First-principles data

amorphous InGaZnO<sub>4</sub> cooled from the melt at 270 K/ps, O atom (bonded to 1 In, 1 Ga and 2 Zn; 3.77 Å from the defect) at an O vacancy holding one H (charge -1; as H on metal; the missing O was bonded to 1 In, 1 Ga and 2 Zn; nearest metals Ga at 1.9 Å, In at 2.2 Å, Zn at 2.2 Å, Zn at 2.7 Å and Zn at 3.6 Å)
functional: HSE06 on r2SCAN geometries
remark: such values missed their lab check; a learned potential made the glass; it may ionize in a larger cell; metals trap two of the electrons, and in HSE06 such forms are almost never as stable as charge +1
quadrupole coupling C_Q of ¹⁷O: -2.63 MHz

amorphous In-Ga-Zn-O (In:Ga:Zn = 3:1:2), O atom (bonded to 2 In and 1 Zn; 3.13 Å from the defect) at an O vacancy (charge 0; the missing O was bonded to 2 In, 1 Ga and 1 Zn; nearest metals Ga at 1.5 Å, In at 1.9 Å, Zn at 2.0 Å, In at 2.6 Å and Ga at 3.0 Å)
functional: DFT-r2SCAN
remark: such values missed their lab check; a learned potential made the glass
quadrupole coupling C_Q of ¹⁷O: 3.97 MHz
field-gradient asymmetry η: 0.45